Relaxed structures from a DFT study of these cases:
- MoO2Cl2 adsorbed on a full inhibitor layer of bis(dimethylamino)dimethylsilane (bound by SiMe2(NMe2)2 + H* → SiC4H12N* + C2H7N; 1.7 per nm²) on amorphous HfO2 with 6.7 OH per nm²
- the reaction O-H* + MoO2Cl2 → O-MoO2Cl* + HCl at a full inhibitor layer of bis(dimethylamino)dimethylsilane (bound by SiMe2(NMe2)2 + H* → SiC4H12N* + C2H7N; 1.7 per nm²) on amorphous HfO2 with 6.7 OH per nm²
- the reaction O-[C4H12NSi]* + MoO2Cl2 → O-MoOCl2(O[C4H12NSi])* at a full inhibitor layer of bis(dimethylamino)dimethylsilane (bound by SiMe2(NMe2)2 + H* → SiC4H12N* + C2H7N; 1.7 per nm²) on amorphous HfO2 with 6.7 OH per nm²
- the reaction MoO2Cl2 → MoO2Cl* + Cl* at a full inhibitor layer of bis(dimethylamino)dimethylsilane (bound by SiMe2(NMe2)2 + H* → SiC4H12N* + C2H7N; 1.7 per nm²) on amorphous HfO2 with 6.7 OH per nm²
- MoO2Cl2 adsorbed on a full inhibitor layer of bis(dimethylamino)dimethylsilane (bound by SiMe2(NMe2)2 + H* → SiC4H12N* + C2H7N; 1.7 per nm²), less one molecule per cell, on amorphous HfO2 with 6.7 OH per nm²
- the reaction O-H* + MoO2Cl2 → O-MoO2Cl* + HCl at a full inhibitor layer of bis(dimethylamino)dimethylsilane (bound by SiMe2(NMe2)2 + H* → SiC4H12N* + C2H7N; 1.7 per nm²), less one molecule per cell, on amorphous HfO2 with 6.7 OH per nm²
- the reaction O-[C4H12NSi]* + MoO2Cl2 → O-MoO2Cl* + [C4H12NSi]Cl at a full inhibitor layer of bis(dimethylamino)dimethylsilane (bound by SiMe2(NMe2)2 + H* → SiC4H12N* + C2H7N; 1.7 per nm²), less one molecule per cell, on amorphous HfO2 with 6.7 OH per nm²
- the reaction MoO2Cl2 → MoO2Cl* + Cl* at a full inhibitor layer of bis(dimethylamino)dimethylsilane (bound by SiMe2(NMe2)2 + H* → SiC4H12N* + C2H7N; 1.7 per nm²), less one molecule per cell, on amorphous HfO2 with 6.7 OH per nm²

They can include metastable forms and reference structures, such as a clean host or a free molecule. Learned potentials proposed many of the starting structures, and made any amorphous part.

A slab (C8Cl2H36Hf28MoN2O65Si2), relaxed in r2SCAN+rVV10 with the first 49 atoms held:
144
Lattice="11.0452 0 0 -0.3012 10.8186 0 0 0 30" pbc="T T F"
H 3.936 6.808 6
O 4.147 7.473 6.655
H 0.503 1.544 7.021
H 2.618 3.776 7.005
O 1.034 0.885 7.479
O 1.971 3.436 7.627
H 6.892 8.544 7.691
O 1.544 9.102 7.87
O 9.528 8.735 8.066
Hf 3.057 7.979 8.209
H 4.377 10.627 8.22
O 2.018 6.307 8.3
O 4.565 9.685 8.312
O 6.901 8.257 8.61
Hf -0.088 9.996 8.559
O 10.165 4.413 8.75
Hf 2.333 1.742 8.914
O 4.261 1.958 8.916
Hf 1.026 4.792 8.981
H 6.879 6.044 8.958
O 9.872 0.572 9.287
O 6.962 5.309 9.578
O 7.571 2.533 9.751
Hf 8.725 8.243 9.782
O 1.72 0.124 9.932
Hf 5.617 9.168 10.042
O 1.548 3.061 10.13
Hf 8.717 4.309 10.109
O 3.958 7.954 10.117
Hf 5.618 2.347 10.356
O 9.403 6.454 10.389
O 10.53 9.066 10.431
O 5.564 0.263 10.567
Hf 8.797 1.012 10.78
O 7.66 9.826 10.836
O 0.983 5.385 10.872
O 5.046 4.194 10.951
O 6.887 7.56 10.973
O 9.74 2.813 11.216
Hf 6.206 5.764 11.69
O 1.466 8.172 11.661
Hf 0.733 10.249 11.7
Hf -0.152 6.857 11.828
Hf 0.517 3.438 11.92
O 7.726 4.499 11.956
O 4.279 2.079 12.061
O 6.846 1.814 12.203
Hf 3.387 7.977 12.179
O 5.192 9.052 12.168
O 9.975 0.175 12.258
O 1.005 1.497 12.358
O 4.184 6.13 12.358
Hf 5.151 0.301 12.637
O 10.288 5.044 12.606
O 2.785 10.185 12.562
Hf 7.381 8.708 12.74
Hf 4.048 3.941 12.824
O 9.412 8.107 12.783
O 2.072 4.05 13.146
O 6.757 6.901 13.475
O 6.692 10.475 13.479
Hf 7.469 3.165 13.598
O 5.804 4.337 13.627
O 0.452 9.911 13.734
O 0.393 6.878 13.925
Hf 10.776 1.066 13.992
O -0.055 3.157 14.21
O 3.011 8.102 14.245
O 8.849 1.753 14.266
O 4.455 0.077 14.542
Hf 10.243 5.166 14.591
O 3.861 2.745 14.735
Hf 10.145 8.614 14.732
O 8.293 4.711 14.838
O 7.946 8.786 14.819
Hf 2.253 10.085 14.762
H 5.737 4.943 15.043
Hf 7.879 0.168 15.138
O 1.548 1.217 15.088
O 6.523 1.912 15.056
Hf 1.88 3.315 15.077
O 3.25 5.179 15.22
Hf 7.429 6.732 15.377
Hf 1.936 6.819 15.388
O 9.61 10.536 15.391
O 9.471 6.865 15.603
O 0.782 5.029 15.828
O 5.835 5.414 15.94
O 1.005 8.62 15.869
Hf 4.811 1.479 15.959
O 6.155 10.786 16.658
H 8.798 2.859 16.846
O 3.076 10.779 16.759
O 6.701 7.793 16.927
H 6.038 9.844 16.884
O 2.689 3.299 17.036
Hf 4.133 4.934 17.003
O 3.054 6.751 17.187
H 8.566 1.185 17.421
O 5.204 3.048 17.42
H 8.139 5.135 17.427
H 6.214 7.319 17.611
H 0.608 0.656 17.654
C 8.855 2.2 17.714
H 6.136 3.078 17.719
H 9.858 5.207 17.843
H 3.019 7.568 17.796
H 2.25 3.159 17.879
H 0.113 9.752 17.889
H 9.904 2.119 18.04
C 8.846 5.326 18.24
Si 2.454 10.509 18.259
C 0.603 10.638 18.293
H 4.983 9.452 18.548
O 5.379 5.682 18.636
H 8.733 6.36 18.568
N 7.945 2.638 18.777
N 2.963 8.902 18.818
H 7.09 0.748 19.117
H 0.538 0.007 19.306
H 4.565 1.047 19.343
H 4.742 7.875 19.304
C 4.367 8.898 19.256
H 3.045 1.91 19.395
C 3.487 0.915 19.459
H 1.084 8.241 19.509
Si 8.457 4.105 19.57
Cl 2.988 4.701 19.626
C 7.616 1.525 19.679
C 2.111 8.323 19.866
H 8.512 1.072 20.127
H 2.466 7.321 20.114
H 4.492 9.348 20.249
H 10.676 3.339 20.339
Mo 5.35 5.089 20.322
O 7.144 4.662 20.429
H 3.317 0.571 20.485
H 6.965 1.873 20.482
C 9.814 3.829 20.801
H 2.12 8.92 20.789
H 10.163 4.775 21.219
O 5.159 6.437 21.289
H 9.474 3.203 21.628
Cl 4.846 3.273 21.684

A slab (C4Cl2H25Hf28MoNO65Si), relaxed in r2SCAN+rVV10 with the first 49 atoms held:
127
Lattice="11.0452 0 0 -0.3012 10.8186 0 0 0 30" pbc="T T F"
H 3.936 6.808 6
O 4.147 7.473 6.655
H 0.503 1.544 7.021
H 2.618 3.776 7.005
O 1.034 0.885 7.479
O 1.971 3.436 7.627
H 6.892 8.544 7.691
O 1.544 9.102 7.87
O 9.528 8.735 8.066
Hf 3.057 7.979 8.209
H 4.377 10.627 8.22
O 2.018 6.307 8.3
O 4.565 9.685 8.312
O 6.901 8.257 8.61
Hf -0.088 9.996 8.559
O 10.165 4.413 8.75
Hf 2.333 1.742 8.914
O 4.261 1.958 8.916
Hf 1.026 4.792 8.981
H 6.879 6.044 8.958
O 9.872 0.572 9.287
O 6.962 5.309 9.578
O 7.571 2.533 9.751
Hf 8.725 8.243 9.782
O 1.72 0.124 9.932
Hf 5.617 9.168 10.042
O 1.548 3.061 10.13
Hf 8.717 4.309 10.109
O 3.958 7.954 10.117
Hf 5.618 2.347 10.356
O 9.403 6.454 10.389
O 10.53 9.066 10.431
O 5.564 0.263 10.567
Hf 8.797 1.012 10.78
O 7.66 9.826 10.836
O 0.983 5.385 10.872
O 5.046 4.194 10.951
O 6.887 7.56 10.973
O 9.74 2.813 11.216
Hf 6.206 5.764 11.69
O 1.466 8.172 11.661
Hf 0.733 10.249 11.7
Hf -0.152 6.857 11.828
Hf 0.517 3.438 11.92
O 7.726 4.499 11.956
O 4.279 2.079 12.061
O 6.846 1.814 12.203
Hf 3.387 7.977 12.179
O 5.192 9.052 12.168
O 9.939 0.155 12.273
O 0.971 1.478 12.321
O 4.184 6.117 12.341
O 2.763 10.18 12.544
Hf 5.164 0.298 12.645
O 10.299 5.042 12.593
Hf 4.039 3.974 12.813
O 9.416 8.081 12.806
Hf 7.411 8.74 12.751
O 2.077 3.933 13.147
O 6.758 6.936 13.48
O 6.671 10.462 13.537
Hf 7.488 3.115 13.611
O 5.813 4.286 13.596
O 0.397 9.913 13.743
Hf 10.792 1.072 13.95
O 0.379 6.881 13.938
O -0.077 3.139 14.184
O 3.026 8.11 14.232
O 8.862 1.674 14.273
O 4.414 0.13 14.514
Hf 10.225 5.128 14.574
Hf 2.245 10.095 14.744
O 8.287 4.665 14.804
Hf 10.19 8.539 14.797
H 5.817 4.869 14.897
O 8.046 8.859 14.853
O 1.569 1.228 14.996
O 3.885 2.851 15.04
O 3.239 5.238 15.023
O 6.537 1.873 15.057
Hf 1.868 3.311 15.123
Hf 7.859 0.176 15.23
Hf 7.412 6.69 15.358
Hf 1.947 6.796 15.359
O 9.443 6.787 15.586
O 9.749 10.57 15.626
O 0.762 5.02 15.796
O 5.898 5.322 15.823
O 1.038 8.629 15.842
Hf 4.865 1.393 16.052
O 6.024 10.654 16.61
O 3.31 0.008 16.693
Hf 4.207 4.743 16.804
H 5.895 9.713 16.835
O 6.572 7.707 16.863
O 8.691 1.204 17.196
O 2.456 3.526 17.175
O 2.91 6.478 17.186
H 2.616 0.259 17.313
O 0.456 1.21 17.502
O 5.098 2.908 17.471
H 5.999 7.222 17.474
Mo 10.097 0.275 17.604
H 8.316 3.506 17.655
H 1.743 3.967 17.651
H 7.752 5.173 17.825
Cl 9.754 8.759 17.837
H 3.049 6.979 17.992
H 5.84 3.151 18.137
C 8.034 4.275 18.379
O 4.981 5.582 18.47
H 8.908 4.522 18.996
N 6.903 3.826 19.197
H 7.655 1.886 19.475
H 7.45 7.015 19.597
Si 5.849 5.126 19.768
Cl 9.888 0.311 19.903
C 7.288 2.723 20.074
C 6.848 6.567 20.391
H 6.428 2.378 20.647
H 4.199 3.544 20.711
H 8.086 3.004 20.774
H 6.199 7.352 20.786
C 4.733 4.424 21.08
H 7.525 6.265 21.195
H 3.985 5.17 21.356
H 5.269 4.142 21.989

A slab (C4Cl2H25Hf28MoNO65Si), relaxed in r2SCAN+rVV10 with the first 49 atoms held:
127
Lattice="11.0452 0 0 -0.3012 10.8186 0 0 0 30" pbc="T T F"
H 3.936 6.808 6
O 4.147 7.473 6.655
H 0.503 1.544 7.021
H 2.618 3.776 7.005
O 1.034 0.885 7.479
O 1.971 3.436 7.627
H 6.892 8.544 7.691
O 1.544 9.102 7.87
O 9.528 8.735 8.066
Hf 3.057 7.979 8.209
H 4.377 10.627 8.22
O 2.018 6.307 8.3
O 4.565 9.685 8.312
O 6.901 8.257 8.61
Hf -0.088 9.996 8.559
O 10.165 4.413 8.75
Hf 2.333 1.742 8.914
O 4.261 1.958 8.916
Hf 1.026 4.792 8.981
H 6.879 6.044 8.958
O 9.872 0.572 9.287
O 6.962 5.309 9.578
O 7.571 2.533 9.751
Hf 8.725 8.243 9.782
O 1.72 0.124 9.932
Hf 5.617 9.168 10.042
O 1.548 3.061 10.13
Hf 8.717 4.309 10.109
O 3.958 7.954 10.117
Hf 5.618 2.347 10.356
O 9.403 6.454 10.389
O 10.53 9.066 10.431
O 5.564 0.263 10.567
Hf 8.797 1.012 10.78
O 7.66 9.826 10.836
O 0.983 5.385 10.872
O 5.046 4.194 10.951
O 6.887 7.56 10.973
O 9.74 2.813 11.216
Hf 6.206 5.764 11.69
O 1.466 8.172 11.661
Hf 0.733 10.249 11.7
Hf -0.152 6.857 11.828
Hf 0.517 3.438 11.92
O 7.726 4.499 11.956
O 4.279 2.079 12.061
O 6.846 1.814 12.203
Hf 3.387 7.977 12.179
O 5.192 9.052 12.168
O 9.998 0.147 12.23
O 1.007 1.47 12.324
O 4.162 6.121 12.332
O 2.81 10.183 12.545
Hf 5.202 0.32 12.617
O 10.311 5.049 12.601
Hf 7.38 8.69 12.744
Hf 4.024 3.993 12.769
O 9.393 8.085 12.8
O 2.084 3.871 13.157
O 6.719 6.881 13.462
O 6.703 10.459 13.485
Hf 7.484 3.129 13.621
O 5.773 4.252 13.594
O 0.48 9.848 13.782
Hf 10.798 1.056 13.962
O 0.393 6.906 13.972
O 8.867 1.724 14.188
O -0.061 3.133 14.212
O 2.969 8.15 14.27
O 4.43 0.313 14.461
Hf 10.228 5.13 14.582
Hf 2.348 10.182 14.69
O 8.283 4.65 14.808
Hf 10.068 8.579 14.797
O 7.929 8.755 14.826
H 5.774 4.85 14.9
O 1.592 1.215 15.046
O 3.246 5.18 14.957
Hf 7.919 0.154 15.134
O 6.612 1.885 15.129
Hf 1.881 3.286 15.162
O 3.909 2.858 15.29
Hf 2.023 6.684 15.335
O 9.62 10.561 15.307
Hf 7.385 6.67 15.371
O 9.414 6.765 15.553
O 0.77 5.019 15.8
O 5.867 5.288 15.824
Hf 4.971 1.352 16.149
O 1.011 8.597 16.146
O 3.223 10.659 16.621
O 6.255 10.693 16.693
Hf 4.223 4.616 16.84
O 6.581 7.654 16.907
H 6.165 9.767 16.99
O 2.969 6.38 17.14
O 9.685 8.79 17.131
O 2.371 3.566 17.229
H 6.003 7.176 17.517
H 2.995 10.231 17.468
O 5.094 2.8 17.605
H 7.593 4.504 17.587
H 1.703 4.105 17.668
H 8.286 2.926 17.945
H 3.028 6.986 17.904
Mo 0.186 8.989 17.877
O 0.204 10.614 18.284
H 5.781 2.996 18.359
C 7.952 3.867 18.397
O 5.049 5.417 18.481
H 8.816 4.346 18.875
Cl 2.54 8.764 18.871
N 6.864 3.607 19.344
H 7.657 6.772 19.409
Cl 10.705 7.601 19.636
Si 5.916 5.046 19.804
H 7.639 1.741 19.921
C 7.037 6.456 20.251
C 7.286 2.668 20.383
H 6.448 7.323 20.563
H 6.448 2.425 21.035
H 8.104 3.067 20.997
H 4.218 3.663 20.956
H 7.704 6.197 21.077
C 4.795 4.558 21.201
H 4.084 5.369 21.379
H 5.33 4.377 22.135

A slab (C4Cl2H25Hf28MoNO65Si), relaxed in r2SCAN+rVV10 with the first 49 atoms held:
127
Lattice="11.0452 0 0 -0.3012 10.8186 0 0 0 30" pbc="T T F"
H 3.936 6.808 6
O 4.147 7.473 6.655
H 0.503 1.544 7.021
H 2.618 3.776 7.005
O 1.034 0.885 7.479
O 1.971 3.436 7.627
H 6.892 8.544 7.691
O 1.544 9.102 7.87
O 9.528 8.735 8.066
Hf 3.057 7.979 8.209
H 4.377 10.627 8.22
O 2.018 6.307 8.3
O 4.565 9.685 8.312
O 6.901 8.257 8.61
Hf -0.088 9.996 8.559
O 10.165 4.413 8.75
Hf 2.333 1.742 8.914
O 4.261 1.958 8.916
Hf 1.026 4.792 8.981
H 6.879 6.044 8.958
O 9.872 0.572 9.287
O 6.962 5.309 9.578
O 7.571 2.533 9.751
Hf 8.725 8.243 9.782
O 1.72 0.124 9.932
Hf 5.617 9.168 10.042
O 1.548 3.061 10.13
Hf 8.717 4.309 10.109
O 3.958 7.954 10.117
Hf 5.618 2.347 10.356
O 9.403 6.454 10.389
O 10.53 9.066 10.431
O 5.564 0.263 10.567
Hf 8.797 1.012 10.78
O 7.66 9.826 10.836
O 0.983 5.385 10.872
O 5.046 4.194 10.951
O 6.887 7.56 10.973
O 9.74 2.813 11.216
Hf 6.206 5.764 11.69
O 1.466 8.172 11.661
Hf 0.733 10.249 11.7
Hf -0.152 6.857 11.828
Hf 0.517 3.438 11.92
O 7.726 4.499 11.956
O 4.279 2.079 12.061
O 6.846 1.814 12.203
Hf 3.387 7.977 12.179
O 5.192 9.052 12.168
O 9.939 0.155 12.274
O 0.97 1.477 12.322
O 4.183 6.116 12.342
O 2.763 10.18 12.544
Hf 5.165 0.299 12.645
O 10.299 5.042 12.593
Hf 4.038 3.976 12.811
O 9.417 8.08 12.806
Hf 7.411 8.74 12.751
O 2.077 3.929 13.148
O 6.757 6.936 13.48
O 6.671 10.462 13.537
Hf 7.488 3.114 13.612
O 5.812 4.284 13.596
O 0.397 9.913 13.743
O 0.38 6.88 13.938
Hf 10.791 1.072 13.95
O -0.078 3.138 14.184
O 3.027 8.11 14.232
O 8.862 1.673 14.274
O 4.413 0.133 14.513
Hf 10.224 5.127 14.574
Hf 2.246 10.093 14.743
O 8.286 4.663 14.802
Hf 10.19 8.538 14.798
H 5.817 4.868 14.895
O 8.045 8.859 14.852
O 1.568 1.228 14.997
O 3.884 2.852 15.049
O 3.239 5.237 15.02
O 6.536 1.872 15.058
Hf 1.867 3.31 15.123
Hf 7.859 0.175 15.232
Hf 7.41 6.69 15.358
Hf 1.948 6.794 15.359
O 9.441 6.786 15.584
O 9.749 10.566 15.627
O 0.761 5.02 15.796
O 5.898 5.322 15.821
O 1.039 8.628 15.842
Hf 4.866 1.39 16.056
O 6.023 10.65 16.61
O 3.311 0.004 16.693
Hf 4.207 4.738 16.801
H 5.896 9.709 16.834
O 6.565 7.712 16.856
O 8.69 1.196 17.197
O 2.452 3.529 17.178
O 2.908 6.474 17.185
H 2.619 0.249 17.318
O 0.454 1.2 17.512
O 5.1 2.906 17.474
H 5.995 7.225 17.469
Mo 10.096 0.265 17.604
H 8.313 3.517 17.623
H 1.741 3.979 17.649
H 7.752 5.183 17.802
Cl 9.762 8.748 17.833
H 3.052 6.973 17.991
H 5.846 3.154 18.134
C 8.039 4.283 18.351
O 4.982 5.581 18.465
H 8.919 4.529 18.96
N 6.916 3.833 19.179
H 7.684 1.9 19.455
H 7.455 7.023 19.568
Si 5.862 5.13 19.758
Cl 9.883 0.291 19.904
C 7.31 2.733 20.056
C 6.858 6.577 20.368
H 6.452 2.381 20.628
H 4.23 3.54 20.721
H 8.105 3.021 20.756
H 6.206 7.363 20.759
C 4.761 4.426 21.08
H 7.54 6.287 21.172
H 4.009 5.169 21.357
H 5.305 4.155 21.986

A slab (C4H25Hf28NO63Si), relaxed in r2SCAN+rVV10 with the first 49 atoms held:
122
Lattice="11.0452 0 0 -0.3012 10.8186 0 0 0 30" pbc="T T F"
H 3.936 6.808 6
O 4.147 7.473 6.655
H 0.503 1.544 7.021
H 2.618 3.776 7.005
O 1.034 0.885 7.479
O 1.971 3.436 7.627
H 6.892 8.544 7.691
O 1.544 9.102 7.87
O 9.528 8.735 8.066
Hf 3.057 7.979 8.209
H 4.377 10.627 8.22
O 2.018 6.307 8.3
O 4.565 9.685 8.312
O 6.901 8.257 8.61
Hf -0.088 9.996 8.559
O 10.165 4.413 8.75
Hf 2.333 1.742 8.914
O 4.261 1.958 8.916
Hf 1.026 4.792 8.981
H 6.879 6.044 8.958
O 9.872 0.572 9.287
O 6.962 5.309 9.578
O 7.571 2.533 9.751
Hf 8.725 8.243 9.782
O 1.72 0.124 9.932
Hf 5.617 9.168 10.042
O 1.548 3.061 10.13
Hf 8.717 4.309 10.109
O 3.958 7.954 10.117
Hf 5.618 2.347 10.356
O 9.403 6.454 10.389
O 10.53 9.066 10.431
O 5.564 0.263 10.567
Hf 8.797 1.012 10.78
O 7.66 9.826 10.836
O 0.983 5.385 10.872
O 5.046 4.194 10.951
O 6.887 7.56 10.973
O 9.74 2.813 11.216
Hf 6.206 5.764 11.69
O 1.466 8.172 11.661
Hf 0.733 10.249 11.7
Hf -0.152 6.857 11.828
Hf 0.517 3.438 11.92
O 7.726 4.499 11.956
O 4.279 2.079 12.061
O 6.846 1.814 12.203
Hf 3.387 7.977 12.179
O 5.192 9.052 12.168
O 9.959 0.164 12.263
O 0.984 1.479 12.341
O 4.173 6.114 12.333
O 2.795 10.178 12.549
Hf 5.153 0.3 12.636
O 10.295 5.039 12.596
Hf 7.387 8.699 12.741
Hf 4.03 3.996 12.78
O 9.41 8.092 12.795
O 2.085 3.893 13.154
O 6.739 6.889 13.464
O 6.695 10.46 13.484
Hf 7.486 3.129 13.604
O 5.785 4.26 13.604
O 0.453 9.905 13.731
O 0.397 6.868 13.92
Hf 10.791 1.062 13.99
O -0.07 3.156 14.223
O 3.019 8.11 14.244
O 8.864 1.73 14.264
O 4.441 0.137 14.53
Hf 10.231 5.154 14.581
O 8.286 4.705 14.809
Hf 10.164 8.6 14.755
O 7.943 8.765 14.837
Hf 2.257 10.088 14.76
H 5.794 4.9 14.9
O 3.206 5.204 15.02
Hf 7.911 0.134 15.137
O 1.569 1.225 15.073
O 6.568 1.873 15.084
Hf 1.864 3.325 15.147
O 3.895 2.855 15.212
Hf 7.433 6.705 15.368
Hf 1.933 6.801 15.375
O 9.628 10.522 15.396
O 9.47 6.841 15.622
O 0.75 5.044 15.825
O 5.874 5.34 15.824
O 0.997 8.619 15.864
Hf 4.927 1.356 16.08
O 3.115 10.704 16.708
O 6.252 10.727 16.714
Hf 4.204 4.663 16.792
O 6.685 7.635 16.981
H 6.15 9.806 17.016
O 2.371 3.575 17.232
O 2.964 6.449 17.179
H 2.503 10.791 17.444
H 6.088 7.125 17.545
O 5.059 2.822 17.552
H 1.694 4.154 17.601
H 7.585 4.652 17.565
H 8.276 3.053 17.8
H 3.152 6.946 17.977
H 5.755 3.007 18.266
C 7.963 3.964 18.323
O 5.019 5.456 18.484
H 8.845 4.409 18.803
N 6.903 3.657 19.285
H 7.596 6.821 19.47
H 7.685 1.768 19.762
Si 5.904 5.037 19.775
C 7.35 2.679 20.269
C 6.98 6.464 20.299
H 6.369 7.307 20.633
H 6.533 2.411 20.938
H 8.19 3.048 20.875
H 4.257 3.558 20.878
H 7.642 6.188 21.124
C 4.81 4.457 21.165
H 4.076 5.234 21.389
H 5.357 4.245 22.085

A slab (C4Cl2H25Hf28MoNO65Si), relaxed in r2SCAN+rVV10 with the first 49 atoms held:
127
Lattice="11.0452 0 0 -0.3012 10.8186 0 0 0 30" pbc="T T F"
H 3.936 6.808 6
O 4.147 7.473 6.655
H 0.503 1.544 7.021
H 2.618 3.776 7.005
O 1.034 0.885 7.479
O 1.971 3.436 7.627
H 6.892 8.544 7.691
O 1.544 9.102 7.87
O 9.528 8.735 8.066
Hf 3.057 7.979 8.209
H 4.377 10.627 8.22
O 2.018 6.307 8.3
O 4.565 9.685 8.312
O 6.901 8.257 8.61
Hf -0.088 9.996 8.559
O 10.165 4.413 8.75
Hf 2.333 1.742 8.914
O 4.261 1.958 8.916
Hf 1.026 4.792 8.981
H 6.879 6.044 8.958
O 9.872 0.572 9.287
O 6.962 5.309 9.578
O 7.571 2.533 9.751
Hf 8.725 8.243 9.782
O 1.72 0.124 9.932
Hf 5.617 9.168 10.042
O 1.548 3.061 10.13
Hf 8.717 4.309 10.109
O 3.958 7.954 10.117
Hf 5.618 2.347 10.356
O 9.403 6.454 10.389
O 10.53 9.066 10.431
O 5.564 0.263 10.567
Hf 8.797 1.012 10.78
O 7.66 9.826 10.836
O 0.983 5.385 10.872
O 5.046 4.194 10.951
O 6.887 7.56 10.973
O 9.74 2.813 11.216
Hf 6.206 5.764 11.69
O 1.466 8.172 11.661
Hf 0.733 10.249 11.7
Hf -0.152 6.857 11.828
Hf 0.517 3.438 11.92
O 7.726 4.499 11.956
O 4.279 2.079 12.061
O 6.846 1.814 12.203
Hf 3.387 7.977 12.179
O 5.192 9.052 12.168
O 9.961 0.18 12.259
O 0.994 1.489 12.348
O 4.188 6.126 12.351
O 2.786 10.188 12.545
Hf 5.158 0.301 12.641
O 10.283 5.043 12.585
Hf 4.042 3.962 12.828
O 9.401 8.11 12.828
Hf 7.386 8.69 12.753
O 2.074 3.993 13.141
O 6.788 6.862 13.455
O 6.72 10.456 13.489
Hf 7.472 3.139 13.582
O 5.806 4.326 13.635
O 0.444 9.911 13.73
O 0.409 6.862 13.907
Hf 10.777 1.067 13.986
O -0.062 3.16 14.194
O 3.01 8.121 14.245
O 8.854 1.756 14.307
O 4.462 0.066 14.526
Hf 10.271 5.153 14.568
O 8.299 4.73 14.809
Hf 10.17 8.614 14.774
Hf 2.254 10.092 14.764
O 3.856 2.805 14.893
O 7.864 8.713 14.931
O 6.508 1.877 14.965
H 5.711 5.024 14.953
O 1.54 1.228 15.079
Hf 1.875 3.321 15.105
O 3.22 5.235 15.091
Hf 7.873 0.166 15.159
Hf 7.507 6.613 15.328
Hf 1.935 6.813 15.374
O 9.583 10.517 15.357
O 9.521 6.83 15.604
O 0.765 5.034 15.825
O 5.826 5.487 15.869
O 0.978 8.636 15.859
Hf 4.862 1.441 15.985
O 3.126 10.763 16.684
O 6.524 0.145 16.763
Hf 4.173 4.817 16.905
O 2.435 3.552 17.176
O 2.952 6.594 17.192
O 5.052 2.947 17.383
O 7.288 7.138 17.37
H 6.038 10.288 17.437
H 2.627 10.695 17.504
H 1.708 4.062 17.558
H 2.975 7.116 18.006
H 5.497 2.97 18.344
Cl 9.195 9.554 18.508
O 4.646 5.314 18.793
Mo 7.411 8.185 18.787
H 7.964 3.055 18.912
H 7.299 4.698 18.926
O 5.97 9.146 18.927
H 4.393 9.009 19.321
C 7.376 3.771 19.496
Cl 3.094 8.897 19.588
H 2.997 2.774 19.698
N 6.037 3.225 19.741
H 6.71 1.241 19.901
Si 4.787 4.432 20.152
O 7.618 7.245 20.173
H 7.912 3.981 20.429
C 6.097 1.954 20.461
C 3.226 3.478 20.501
H 5.098 1.531 20.563
H 2.388 4.177 20.576
H 3.274 2.928 21.443
H 6.535 2.062 21.461
H 6.241 5.934 21.486
C 5.269 5.459 21.617
H 4.533 6.253 21.773
H 5.299 4.851 22.524

A slab (C4ClH24Hf28MoNO65Si), relaxed in r2SCAN+rVV10 with the first 49 atoms held:
125
Lattice="11.0452 0 0 -0.3012 10.8186 0 0 0 30" pbc="T T F"
H 3.936 6.808 6
O 4.147 7.473 6.655
H 0.503 1.544 7.021
H 2.618 3.776 7.005
O 1.034 0.885 7.479
O 1.971 3.436 7.627
H 6.892 8.544 7.691
O 1.544 9.102 7.87
O 9.528 8.735 8.066
Hf 3.057 7.979 8.209
H 4.377 10.627 8.22
O 2.018 6.307 8.3
O 4.565 9.685 8.312
O 6.901 8.257 8.61
Hf -0.088 9.996 8.559
O 10.165 4.413 8.75
Hf 2.333 1.742 8.914
O 4.261 1.958 8.916
Hf 1.026 4.792 8.981
H 6.879 6.044 8.958
O 9.872 0.572 9.287
O 6.962 5.309 9.578
O 7.571 2.533 9.751
Hf 8.725 8.243 9.782
O 1.72 0.124 9.932
Hf 5.617 9.168 10.042
O 1.548 3.061 10.13
Hf 8.717 4.309 10.109
O 3.958 7.954 10.117
Hf 5.618 2.347 10.356
O 9.403 6.454 10.389
O 10.53 9.066 10.431
O 5.564 0.263 10.567
Hf 8.797 1.012 10.78
O 7.66 9.826 10.836
O 0.983 5.385 10.872
O 5.046 4.194 10.951
O 6.887 7.56 10.973
O 9.74 2.813 11.216
Hf 6.206 5.764 11.69
O 1.466 8.172 11.661
Hf 0.733 10.249 11.7
Hf -0.152 6.857 11.828
Hf 0.517 3.438 11.92
O 7.726 4.499 11.956
O 4.279 2.079 12.061
O 6.846 1.814 12.203
Hf 3.387 7.977 12.179
O 5.192 9.052 12.168
O 9.96 0.181 12.259
O 0.994 1.488 12.348
O 4.186 6.125 12.352
Hf 5.165 0.303 12.648
O 10.281 5.044 12.585
O 2.784 10.191 12.553
Hf 4.042 3.963 12.825
O 9.404 8.11 12.829
Hf 7.387 8.687 12.753
O 2.074 3.992 13.14
O 6.783 6.864 13.461
O 6.727 10.455 13.479
Hf 7.47 3.141 13.58
O 5.804 4.326 13.632
O 0.441 9.908 13.73
O 0.41 6.858 13.909
Hf 10.772 1.068 13.983
O -0.064 3.16 14.188
O 3.008 8.111 14.242
O 8.852 1.763 14.313
O 4.479 0.024 14.542
Hf 10.264 5.152 14.569
O 8.295 4.729 14.814
Hf 10.165 8.616 14.778
Hf 2.252 10.088 14.758
O 6.489 1.864 14.925
O 3.853 2.798 14.898
O 7.874 8.72 14.925
H 5.715 5.015 14.952
O 1.532 1.226 15.078
Hf 1.869 3.319 15.1
O 3.215 5.227 15.094
Hf 7.874 0.167 15.152
Hf 7.5 6.622 15.343
Hf 1.93 6.809 15.369
O 9.583 10.523 15.356
O 9.517 6.829 15.603
O 0.761 5.027 15.825
O 5.825 5.474 15.87
O 0.986 8.636 15.857
Hf 4.867 1.432 15.979
O 3.075 10.812 16.692
O 6.556 0.176 16.769
Hf 4.175 4.791 16.895
O 2.434 3.522 17.175
O 2.958 6.582 17.19
H 2.735 0.162 17.389
O 5.071 2.937 17.373
O 7.253 7.179 17.351
H 6.19 10.381 17.526
H 1.714 4.026 17.575
H 3.004 7.046 18.028
H 5.567 2.975 18.314
Cl 9.648 9.214 18.368
H 8.049 3.213 18.726
H 7.279 4.81 18.757
O 4.603 5.283 18.796
Mo 7.659 8.187 18.765
O 6.447 9.379 18.993
C 7.449 3.899 19.333
H 3.151 2.658 19.733
N 6.164 3.271 19.661
H 6.988 1.343 19.83
Si 4.867 4.4 20.136
H 8.019 4.161 20.231
O 7.772 7.231 20.158
C 6.35 2.024 20.402
C 3.376 3.359 20.54
H 5.391 1.529 20.555
H 2.507 4.013 20.656
H 6.82 2.188 21.379
H 6.256 6.029 21.381
H 3.485 2.799 21.471
C 5.362 5.44 21.587
H 4.559 6.133 21.848
H 5.553 4.814 22.463
